Calculations on CH3OH on the Ir(111) surface at a hexafluoroacetylacetonate precoverage of 1.9 nm⁻² (1.61 nm² cell, hfac: hexafluoroacetylacetonate) with r2SCAN+rVV10//rev-vdW-DF2 (remark: the same calculation in rev-vdW-DF2 missed its lab check on clean surfaces; the clean surface's cell may differ in width) yield a change in adsorption energy from the clean surface (positive if weaker) of -0.33 eV.
Calculations on SiH3N(CH3)2 adsorbed on Si-terminated C54-TiSi2(111) precovered with 3.9 (Cp) per nm² (simulation cell of 1.82 nm² in the surface plane) with RPBE//rev-vdW-DF2 (remark: the same calculation in rev-vdW-DF2 missed its lab check on clean surfaces; it may split as it lands; an adsorbed state may be short-lived; the layer has a lower arrangement that the search missed; the clean surface's cell may differ in width; it binds differently on the clean surface) yield a change in adsorption energy from the clean surface (positive if weaker) of 0.22 eV.
With rev-vdW-DF2, we obtain for MoO2(acac)2 adsorbed on Mo(110) precovered with 4.6 H per nm² (1.75 nm² cell, acac: acetylacetonate) (remark: this method missed its lab check on clean surfaces; an adsorbed state may be short-lived) a change in adsorption energy from the clean surface (positive if weaker) of 0.03 eV.
With rev-vdW-DF2, we obtain for chd adsorbed on Ru(0001) precovered with 1.3 dmbd per nm² (1.59 nm² cell, chd: 1,3-cyclohexadiene, dmbd: 2,3-dimethylbutadiene) (remark: this method missed its lab check on clean surfaces; the clean surface's cell may differ in width) a change in adsorption energy from the clean surface (positive if weaker) of 0.34 eV.
Calculations on RhCl(PF3)2 on the (111) surface of rhodium precovered with 10.2 oxygen atoms per nm² (simulation cell of 1.57 nm² in the surface plane) with r2SCAN+rVV10//rev-vdW-DF2 (remark: the same calculation in rev-vdW-DF2 missed its lab check on clean surfaces; it may split as it lands; the slab's lower magnetic state isn't used) yield a change in adsorption energy from the clean surface (positive if weaker) of 0.95 eV.
Calculations on SiH3SiH2 adsorbed on Ru/Si-terminated CsCl-type RuSi(110) precovered with 3.1 PF3 per nm² (simulation cell of 0.97 nm² in the surface plane) with RPBE//rev-vdW-DF2 (remark: the same calculation in rev-vdW-DF2 missed its lab check on clean surfaces; an adsorbate has partly split; a bond is so stretched that an adsorbate may be little more than its pieces; an adsorbed state may be short-lived) yield a change in adsorption energy from the clean surface (positive if weaker) of 0.77 eV.
With r2SCAN+rVV10//rev-vdW-DF2, we obtain for SiH3CH3 adsorbed on the Si-terminated Mo3Si(110) surface pre-covered by 8.9 Cl nm⁻² (simulation cell of 1.35 nm² in the surface plane) (remark: the same calculation in rev-vdW-DF2 missed its lab check on clean surfaces; it binds differently on the clean surface) a change in adsorption energy from the clean surface (positive if weaker) of 1.25 eV.
With r2SCAN+rVV10//rev-vdW-DF2, we obtain for SiH2Cl2 adsorbed on Si-terminated IrSi(011) (axes b < a < c) precovered with 4.4 PF3 per nm² (simulation cell of 1.57 nm² in the surface plane) (remark: the same calculation in rev-vdW-DF2 missed its lab check on clean surfaces; an adsorbed state may be short-lived) a change in adsorption energy from the clean surface (positive if weaker) of 0.15 eV.
Calculations on SiH3SiH2 adsorbed on Si-terminated tetragonal MoSi2(112) precovered with 3.6 (Cp) per nm² (simulation cell of 1.65 nm² in the surface plane) with rev-vdW-DF2 (remark: this method missed its lab check on clean surfaces; the search may have missed a lower arrangement of the layer; the clean surface's cell may differ in width) yield a change in adsorption energy from the clean surface (positive if weaker) of 1.02 eV.
With rev-vdW-DF2, we obtain for Ni(dmap)2 adsorbed on Ni/Si-terminated NiSi(111) precovered with 3.9 CH3 per nm² (1.54 nm² cell, dmap: 1-dimethylamino-2-propoxide) (remark: this method missed its lab check on clean surfaces; a bond is so stretched that an adsorbate may be little more than its pieces; an adsorbed state may be short-lived) a change in adsorption energy from the clean surface (positive if weaker) of 2.07 eV.
With optB88-vdW//rev-vdW-DF2, we obtain for SiH2I2 adsorbed on the Si-terminated TaSi2(10-12) surface pre-covered by 15.7 F nm⁻² (simulation cell of 1.53 nm² in the surface plane) (remark: the same calculation in rev-vdW-DF2 missed its lab check on clean surfaces; the surface itself rearranges; it may split as it lands; an adsorbed state may be short-lived; the layer has a lower arrangement that the search missed; the search may have missed a lower arrangement of the layer; may include a further rebuilding of the surface; it binds differently on the clean surface) a change in adsorption energy from the clean surface (positive if weaker) of 0.44 eV.
Calculations on AlH(CH3)2 adsorbed on Al/Ni-terminated NiAl(110) precovered with 2.4 dmap per nm² (1.64 nm² cell, dmap: 1-dimethylamino-2-propoxide) with optB88-vdW//rev-vdW-DF2 (remark: the same calculation in rev-vdW-DF2 missed its lab check on clean surfaces; the layer rearranges into a higher form than its reference, and a lower one may exist; an adsorbed state may be short-lived; the layer has a lower arrangement that the search missed; the clean surface's cell may differ in width; it binds differently on the clean surface) yield a change in adsorption energy from the clean surface (positive if weaker) of -0.04 eV.